Calculated properties

compound & symmetry & case & method & DFT-scaled disordering temperature from a machine-learning potential's cluster expansion [K] & T for full site disorder (MLIP-based CE, DFT-scaled) [K] & fractional antisite occupancy at 1000 K from a cluster expansion fitted to a machine-learning interatomic potential and scaled to DFT [%] & ordering energy ΔE_ord (CE of a machine-learned interatomic potential, with scaling to DFT) [meV per atom] \\
\hline
orthorhombic CdBe₂Te₃ & Cmc2₁ & pair: Be Cd & PET-MAD scaled to r²SCAN+rVV10, in a cluster expansion on structures that the potential relaxed and DFT didn't & 1270 & 1350 & 4.1 & 39 \\
RhTiSbO6 & P42nm & pair: Sb Ti & PET-MAD scaled to r²SCAN, in a cluster expansion on structures that the potential relaxed and DFT didn't & 370 & 380 & 50 & 6 \\